DFT results

revTPSS gives ZnAl₂SnO₆ [R3] (ordered R3 structure with 77% unlike-atom pairs) (remark: doubtful: it includes the strain energy of another functional's geometry) a formation enthalpy of -2.28 eV per atom.
r2SCAN gives Mo₃GeSi₅ [I4mm] a formation enthalpy of -0.39 eV per atom.
optB88-vdW predicts that Rb₂CuPo₂ [Ibam] has a formation enthalpy of -0.57 eV per atom.
SevenNet-0 (machine-learned potential) gives TaWIr₆ [P6̄m2] a formation enthalpy of -0.49 eV per atom.
PET-OMAD-S (machine-learned potential) predicts that CsGaSe₃ [Cc] has a formation enthalpy of -0.77 eV per atom.
PET-OMat-S (machine-learned potential) gives Pt₅NiGe₃ [Amm2] a formation enthalpy of -0.36 eV per atom.
PET-OMat-S (machine-learned potential) gives Fe₅PtNi₆ [Cmmm] a formation enthalpy of -0.09 eV per atom.
HSE06 predicts that Pd₄CdAg₂ [Immm] has a formation enthalpy of -0.26 eV per atom.
BLYP gives Ca₃Hf₂Te₇ [I4/mmm] (remark: doubtful: it includes the strain energy of another functional's geometry) a formation enthalpy of -0.95 eV per atom.
PBEsol gives Ir7Sn [Fm-3m] a formation enthalpy of 0.01 eV per atom.
r2SCAN predicts that InYAl [P6̄2m] has a formation enthalpy of -0.49 eV per atom.
LDA predicts that Zr₃N [P6₃22] (remark: doubtful: it includes the strain energy of another functional's geometry) has a formation enthalpy of -1.13 eV per atom.
r2SCAN+D3(BJ)-ATM gives cesium tetrathioarsenate (Cs₃AsS₄) [I4̄3m] a formation enthalpy of -1.09 eV per atom.
rev-vdW-DF2 predicts that Ca5Ag4Al [P4/mmm] (remark: doubtful: it includes the strain energy of another functional's geometry) has a formation enthalpy of -0.31 eV per atom.
HSE06 gives Li₅Si [P6̄2m] (remark: doubtful: it includes the strain energy of another functional's geometry) a formation enthalpy of -0.16 eV per atom.
r2SCAN predicts that WNbO₄ [I4₁md] has a formation enthalpy of -2.44 eV per atom.
RPA@r2SCAN gives Co5GaAl4 [P4/mmm] a formation enthalpy of -0.45 eV per atom.
r2SCAN+D3(BJ) predicts that TiV₂SnS₈ [P2/m] has a formation enthalpy of -1.02 eV per atom.
r2SCAN gives AlCo [Pnma] a formation enthalpy of -0.25 eV per atom. Experimentally, AlCo (CsCl type, Pm-3m) has a formation enthalpy of -26.4 kcal/mol.
HSE06 gives ScAgSe2 [P-421m] (remark: doubtful: it includes the strain energy of another functional's geometry) a formation enthalpy of -1.25 eV per atom.
LDA predicts that W2Co3Al [P4/mmm] (remark: doubtful: it includes the strain energy of another functional's geometry) has a formation enthalpy of -0.25 eV per atom.
LDA predicts that Ir₂Pt₇ [P3̄1m] (remark: doubtful: it includes the strain energy of another functional's geometry) has a formation enthalpy of 0.05 eV per atom.
MACE-MPA-0 (machine-learned potential) gives La₂NiAl₄Si₂ [I4/mmm] a formation enthalpy of -0.60 eV per atom.
rev-vdW-DF2 predicts that WSnS3Se [Pm] has a formation enthalpy of -0.48 eV per atom.